First-principles data

- isolated neutral Fe–Br atom pair, lowest electronic state found: scalar-relativistic r²SCAN energy of the HOMO with the atoms 0.6 Å apart -4.47 eV, energy of the HOMO with the atoms 0.7 Å apart -5.21 eV, energy of the HOMO with the atoms 0.8 Å apart -5.53 eV, energy of the HOMO with the atoms 0.9 Å apart -5.03 eV, energy of the HOMO with the atoms 1 Å apart -4.72 eV, energy of the HOMO with the atoms 1.1 Å apart -4.53 eV
- isolated neutral Si–Sn atom pair, lowest electronic state found: scalar-relativistic r²SCAN energy of the HOMO with the atoms 0.25 Å apart -5.83 eV, energy of the HOMO with the atoms 0.3 Å apart -7.10 eV, energy of the HOMO with the atoms 0.35 Å apart -4.08 eV, energy of the HOMO with the atoms 0.4 Å apart -1.12 eV, energy of the HOMO with the atoms 0.5 Å apart -2.03 eV, energy of the HOMO with the atoms 0.6 Å apart -2.53 eV
- isolated neutral Ar–In atom pair, lowest electronic state found: scalar-relativistic r²SCAN energy of the HOMO with the atoms 1.2 Å apart -2.82 eV, energy of the HOMO with the atoms 1.3 Å apart -2.78 eV, energy of the HOMO with the atoms 1.4 Å apart -2.73 eV, energy of the HOMO with the atoms 1.5 Å apart -2.69 eV, energy of the HOMO with the atoms 1.6 Å apart -2.66 eV, energy of the HOMO with the atoms 1.8 Å apart -2.65 eV
- isolated neutral K–I atom pair, lowest electronic state found: scalar-relativistic r²SCAN energy of the HOMO with the atoms 0.6 Å apart -3.69 eV, energy of the HOMO with the atoms 0.7 Å apart -3.36 eV, energy of the HOMO with the atoms 0.8 Å apart -3.83 eV, energy of the HOMO with the atoms 0.9 Å apart -4.64 eV, energy of the HOMO with the atoms 1 Å apart -3.28 eV, energy of the HOMO with the atoms 1.1 Å apart -2.33 eV
- isolated neutral Lu–Tl atom pair, lowest electronic state found: scalar-relativistic r²SCAN energy of the HOMO with the atoms 0.45 Å apart -3.66 eV, energy of the HOMO with the atoms 0.5 Å apart -3.61 eV, energy of the HOMO with the atoms 0.6 Å apart -3.48 eV, energy of the HOMO with the atoms 0.7 Å apart -4.47 eV, energy of the HOMO with the atoms 0.8 Å apart -4.15 eV, energy of the HOMO with the atoms 0.9 Å apart -4.09 eV
- isolated neutral Ti–Re atom pair, lowest electronic state found: scalar-relativistic r²SCAN energy of the HOMO with the atoms 0.3 Å apart -4.88 eV, energy of the HOMO with the atoms 0.35 Å apart -4.04 eV, energy of the HOMO with the atoms 0.4 Å apart -4.85 eV, energy of the HOMO with the atoms 0.45 Å apart -2.53 eV, energy of the HOMO with the atoms 0.5 Å apart -2.38 eV, energy of the HOMO with the atoms 0.6 Å apart -1.97 eV
- isolated neutral C–Se atom pair, lowest electronic state found: scalar-relativistic r²SCAN energy of the HOMO with the atoms 0.9 Å apart -3.96 eV, energy of the HOMO with the atoms 1 Å apart -4.80 eV, energy of the HOMO with the atoms 1.1 Å apart -5.41 eV, energy of the HOMO with the atoms 1.2 Å apart -5.87 eV, energy of the HOMO with the atoms 1.3 Å apart -6.27 eV, energy of the HOMO with the atoms 1.4 Å apart -6.63 eV
- isolated neutral Co–Sb atom pair, lowest electronic state found: scalar-relativistic r²SCAN energy of the HOMO with the atoms 0.3 Å apart -3.36 eV, energy of the HOMO with the atoms 0.35 Å apart -2.12 eV, energy of the HOMO with the atoms 0.4 Å apart -6.49 eV, energy of the HOMO with the atoms 0.45 Å apart -6.47 eV, energy of the HOMO with the atoms 0.5 Å apart -5.72 eV, energy of the HOMO with the atoms 0.6 Å apart -5.68 eV
- isolated neutral Sr–Te atom pair, lowest electronic state found: scalar-relativistic r²SCAN energy of the HOMO with the atoms 0.7 Å apart -4.24 eV, energy of the HOMO with the atoms 0.8 Å apart -3.73 eV, energy of the HOMO with the atoms 0.9 Å apart -3.51 eV, energy of the HOMO with the atoms 1 Å apart -3.21 eV, energy of the HOMO with the atoms 1.1 Å apart -2.78 eV, energy of the HOMO with the atoms 1.2 Å apart -2.31 eV
- isolated neutral Fe–Sn atom pair, lowest electronic state found: scalar-relativistic r²SCAN energy of the HOMO with the atoms 1.3 Å apart -3.87 eV, energy of the HOMO with the atoms 1.4 Å apart -4.23 eV, energy of the HOMO with the atoms 1.5 Å apart -4.31 eV, energy of the HOMO with the atoms 1.6 Å apart -4.17 eV, energy of the HOMO with the atoms 1.8 Å apart -4.55 eV, energy of the HOMO with the atoms 2 Å apart -4.55 eV
- isolated neutral P–Rb atom pair, lowest electronic state found: scalar-relativistic r²SCAN energy of the HOMO with the atoms 1.8 Å apart -3.97 eV, energy of the HOMO with the atoms 2 Å apart -3.84 eV, energy of the HOMO with the atoms 2.2 Å apart -3.51 eV, energy of the HOMO with the atoms 2.4 Å apart -3.22 eV, energy of the HOMO with the atoms 2.6 Å apart -2.99 eV
- isolated neutral Rb–Nb atom pair, lowest electronic state found: scalar-relativistic r²SCAN energy of the HOMO with the atoms 0.7 Å apart -4.52 eV, energy of the HOMO with the atoms 0.8 Å apart -4.25 eV, energy of the HOMO with the atoms 0.9 Å apart -4.26 eV, energy of the HOMO with the atoms 1 Å apart -4.61 eV, energy of the HOMO with the atoms 1.1 Å apart -4.10 eV, energy of the HOMO with the atoms 1.2 Å apart -3.81 eV
- an isolated pair of neutral Mo and W atoms, lowest electronic state found: scalar-relativistic r²SCAN energy of the HOMO with the atoms 0.8 Å apart -3.20 eV, energy of the HOMO with the atoms 0.9 Å apart -3.43 eV, energy of the HOMO with the atoms 1 Å apart -3.51 eV, energy of the HOMO with the atoms 1.1 Å apart -3.55 eV, energy of the HOMO with the atoms 1.2 Å apart -3.59 eV, energy of the HOMO with the atoms 1.3 Å apart -3.67 eV
- an isolated pair of neutral Ga and Sr atoms, lowest electronic state found: scalar-relativistic r²SCAN energy of the HOMO with the atoms 0.25 Å apart -4.34 eV, energy of the HOMO with the atoms 0.3 Å apart -3.33 eV, energy of the HOMO with the atoms 0.35 Å apart -4.32 eV, energy of the HOMO with the atoms 0.4 Å apart -2.17 eV, energy of the HOMO with the atoms 0.45 Å apart -2.37 eV, energy of the HOMO with the atoms 0.5 Å apart -3.39 eV
- isolated neutral Se–Y atom pair, lowest electronic state found: scalar-relativistic r²SCAN energy of the HOMO with the atoms 2.2 Å apart -4.14 eV
- isolated neutral He–B atom pair, lowest electronic state found: scalar-relativistic r²SCAN energy of the HOMO with the atoms 0.05 Å apart -9.14 eV, energy of the HOMO with the atoms 0.07 Å apart -9.23 eV, energy of the HOMO with the atoms 0.1 Å apart -9.24 eV, energy of the HOMO with the atoms 0.125 Å apart -8.35 eV, energy of the HOMO with the atoms 0.15 Å apart -8.01 eV, energy of the HOMO with the atoms 0.2 Å apart -7.40 eV